## ScRbO2 (P63/mmc)
r2SCAN results
bulk modulus: 106 GPa

## ZnBaO2(001) surface (Pbca)
r2SCAN+rVV10 results
surface energy: 0.7 J/m²